{"compound": "reactant complex (RC) for the ligand-exchange reaction ScCl₃ + Al(CH₃)₃ → Sc(CH₃)Cl₂ + Al(CH₃)₂Cl in the gas phase", "system": "spin multiplicity 1", "method": "ωB97X-D3(BJ)", "Sc–Cl distance (bond broken in the reaction) [Å]": 2.29, "Mayer bond order for the scandium–chlorine bond that undergoes cleavage in the reaction": 1.05, "Al–C distance (bond broken in the reaction) [Å]": 1.99, "Mayer bond order for the aluminum–carbon bond that undergoes cleavage in the reaction": 0.90, "distance between the Sc and C atoms that become bonded in the reaction [Å]": 2.43, "Sc-C MBO (bond formed on reaction)": 0.47}